DFT results

[transition-state theory on rev-vdW-DF2//r2SCAN+rVV10] α-cristobalite SiO2(101) surface with 4.9 single silanol groups/nm², reaction O-AlEt(OH)* + H2O → O-Al(OH)2* + C2H6 (co-reactant's ligand exchange; following O-H* + AlEt3 → O-AlEt2* + C2H6 and then O-AlEt2* + H2O → O-AlEt(OH)* + C2H6; the grafted Al is bonded to one O and one OH of the surface), 1.63 nm² surface cell (remark: r2SCAN+rVV10 missed its lab check on barriers): log10(k/s⁻¹) from the adsorbed state at 400 °C = 3.9